First-principles data

Q: What does PBE+D3(BJ) give for Ga2Al4As3Sb3 [Cm] (+1.5% (100) biaxial strain, out-of-plane dimension fixed)?
A: The conduction-band effective mass is 0.06 m0.

Q: What does PBE+D3(BJ) give for Al2AsSb [P3m1] (-1% uniaxial strain along [0001])?
A: The conduction-band effective mass is 0.11 m0.